Calculated properties

| Formula | Space group | Case | Theory | Remark | Average electron effective mass [m0] |
|---|---|---|---|---|---|
| Zn₃SeTe₂ | C222 | -0.75% (001) biaxial strain | r2SCAN | - | 0.09 |
| La₆MoO₁₂ | R3̄ | - | PBEsol | doubtful | 4.79 |
| SnGe₃Se₂Te₂ | R3m | [11̄00] axis strained by -2.25%, remaining dimensions unchanged | rev-vdW-DF2 | doubtful: the gap is so narrow that the bands may be inverted | 0.25 |
| Al₇Sb₅As₂ | R3m | -2% (0001) biaxial strain | r2SCAN | doubtful | 0.35 |